Crystal, Space group, System, Functional, Remark, Result
TiNb₂Pt₄Al, R3̄m, -, GGA-PBEsol, -, formation energy from the elements -0.66 eV atom⁻¹
Fe5Ir4, I4/mmm, -, GGA-PBEsol, not the ground state, stiffness matrix element C13 167.3 GPa; stiffness matrix element C33 327.5 GPa; stiffness matrix element C44 202.3 GPa; maximum local spin moment 1.956 μ_B; Poisson's ratio νH in the Hill approximation 0.237; polycrystalline longitudinal elastic wave velocity vl 5.308 km/s
Sr₂AuAl, Amm2, -, HSE, -, lowest optical-branch frequency at the BZ center (negative for an imaginary mode) 51.15 cm-1
TaNb₂Si₆, I2₁2₁2₁, "I212121 ordered phase, 67% dissimilar pairs", vdW-DF-cx, -, electronic DOS in a window of about ±0.4 eV centered on the Fermi energy 0.313 states/eV per atom
CS₂ (carbon disulfide), P4₂/mnm, -, rVV10, -, calculated band gap Eg 2.60 eV
CoPtPd₅, R3m, -, r²SCAN, -, average volume per atom 14.5 Å³/atom
CaV₂O₆ (calcium metavanadate), P3̄1m, in the SrV₂O₆ lattice, HSE, -, calculated minimum direct energy gap 3.196 eV
Zn₃Al₂Se₆, R3, -, HSE, -, calculated minimum direct energy gap 2.845 eV
FeNiAs, P6̄2m, 120° spin configuration, optB86b-vdW, -, calculated band gap Eg 0.00 eV
Mn₂Co₄AlSn, R3̄m, -, GGA-PBEsol, -, stiffness matrix element C13 111.4 GPa; stiffness matrix element C33 379.3 GPa; stiffness matrix element C44 87.32 GPa; maximum local spin moment 2.832 μ_B; Poisson's ratio νH in the Hill approximation 0.292; polycrystalline longitudinal elastic wave velocity vl 6.263 km/s
Hf₂VSe₄Te₂, Cm, -, r2SCAN+D3(BJ), -, net magnetization 0.17 μ_B/atom
Li4Ba2SrCaP4, C2/m, +1.5% uniaxial strain along [100], HSE, -, calculated minimum direct energy gap 1.682 eV; strain energy Es 0.927 meV per atom; applied uniaxial stress (σ > 0 for tension) 0.941 GPa
TiVSn₂S₈, P3̄m1, -2.4% biaxial strain parallel to (0001), LDA, -, electronic DOS in a window of about ±0.4 eV centered on the Fermi energy 0.304 states/eV per atom; spin polarization near the Fermi level 48.29 %; maximum local spin moment 1.032 μ_B
LiAlSe₂ (lithium aluminum selenide), I4̄2d, "-2.4% uniaxial deformation along [100], cell otherwise fixed", LDA, -, electron band mass 0.38 m0
InN (indium nitride), P6̄m2, -, r2SCAN+SOC, -, electronic DOS in a window of about ±0.2 eV centered on the Fermi energy 0.104 states/eV per atom
InAl₅P₆, C222, -2.25% biaxial strain parallel to (001), r²SCAN, -, calculated minimum direct energy gap 2.026 eV